Calculated properties

TPSS gives ordered Sn0.4375Ge0.125Si0.4375 [P3m1] (at p = 2 GPa) a theoretical energy band gap of 0.00 eV. SCAN predicts that PbGeSi2O8 [P3m1] has an electron effective mass m* of 0.61 m₀. In experiments on CsI (Pm-3m), the band gap is 6.3 eV (B2 (CsCl-type)). GW (G0W0@PBEsol) predicts that CsCl-type cesium iodide has a theoretical min. direct gap of 5.735 eV. PBE+U predicts that Ca2CoVO6 [Cm] has a lattice parameter a of 10.01 Å, a b-axis length of 5.307 Å, a c-axis length of 4.828 Å and a β (conventional cell) of 107.4 °.